Compound & Symmetry & Functional & Remark & Result \\
\hline
TiHfSi & P63/mmc & SCAN & doubtful & density of states within about 0.2 eV of the Fermi level 0.294 states/eV per atom \\
ZrSi$_{2}$O$_{6}$ & C2, #5 & SevenNet-l3i5+D3(BJ) (machine-learned potential) & - & volume 15.4 Å³ per atom \\
Ta$_{3}$Mo$_{3}$Al$_{2}$C$_{4}$ & P3m1, #156 & DFT-PBEsol & - & energy of formation -0.44 eV per atom \\
TaCoNiAl & P4mm, #99 & PET-OMat-S (machine-learned potential) & - & bulk modulus 187 GPa \\